DFT (PBEsol) predicts that Cl6CsHgTl [P312] has a CBM effective mass of 0.85 mₑ.
r²SCAN+D4 gives C20H16Br2 [P-1] (at p = 6 GPa) (remark: doubtful: the cell isn't fully relaxed) a CBM effective mass of 1.10 mₑ.
DFT (PBEsol) predicts that BaSr2MgTe4 [P2/m] has a CBM effective mass of 0.17 mₑ.
DFT-LDA gives Ge6Te8Ti [R-3] a CBM effective mass of 0.42 mₑ.
HSE06 hybrid DFT gives InLi2SScSe3 [P1] a CBM effective mass of 0.74 mₑ.
r2SCAN meta-GGA gives Ca2Lu3O8Sc [Cm] a CBM effective mass of 0.85 mₑ.
rev-vdW-DF2 gives C5N4 [R3c] (+4.5% shear strain between [1-100] and [11-20]) (remark: doubtful) a CBM effective mass of 2.17 mₑ.
HSEsol gives AsBiMg2O6 [R3] a CBM effective mass of 0.70 mₑ.
HSE06+D3 gives C10H8N2 [P21/c] (at 3 GPa) a CBM effective mass of 3.78 mₑ.
r²SCAN+D3(BJ) predicts that C2I4O2Pt2 [C2/c] (remark: doubtful: the result may have an error that comes from the set-up or the analysis) has a CBM effective mass of 2.32 mₑ.
rVV10 gives C10H6Se2 [P-1] a CBM effective mass of 1.33 mₑ.
mBEEF gives AgMgScSe3 [Cm] (at the lattice parameters of MgAgGaSe3) a CBM effective mass of 1.83 mₑ.
SG4 gives BaSr3Ti4O12 [Amm2] (on the lattice of BaSr3Zr4O12) a CBM effective mass of 0.73 mₑ.
r2SCAN meta-GGA gives Cd3STe2 [Imm2] a CBM effective mass of 0.10 mₑ.
DFT (PBEsol) gives In3AlGaP2As3 [Pm] (-2.4% uniaxial strain along [001]) a CBM effective mass of 0.05 mₑ.
TASK gives C16H30Si2 [P-1] (at p = 1.5 GPa) (remark: doubtful) a CBM effective mass of 7.12 mₑ.